Simulation summary

At the r2SCAN level, W2Ta (space group I4/mmm) shows an E_f of -0.12 eV per atom.
According to r2SCAN+U, perovskite VCdO3 has a lowest zone-centre optical mode frequency of 73 cm-1.
According to r2SCAN, CuLuO2 (space group P6_3/mmc) has an E_f of -2.57 eV per atom.
According to Boltzmann equation in r2SCAN, Al6TeO12 (space group C2/m) has a max-to-min anisotropy ratio of the phonon thermal conductivity at room temperature from r²SCAN BTE calculations of 1.67, a lowest directional κL at room temperature (r2SCAN) of 9.20 W/m·K, a ⟨Γ/ω⟩ (phonon BTE, r2SCAN, 300 K) of 0.83 % and a mean κ_lat at room temperature obtained by solving the phonon Boltzmann equation with r2SCAN force constants of 12.30 W/m·K.
According to r2SCAN, K2Au (space group I4/mcm) has a total magnetic moment per atom of 0.00 μB per atom.
At the r2SCAN level, ZnLuF5 (space group C2/c) shows a modulus of elasticity in shear of 37 GPa and a Young's modulus of 100 GPa.
At the r2SCAN+U level, V3CrLi4O8 (space group R-3m) shows a mean atomic volume of 8.9 A^3/atom.
At the r2SCAN level, a (20-21)-oriented surface of Re2WC2 (space group P6_3/mmc) shows a WF of 5.07 eV.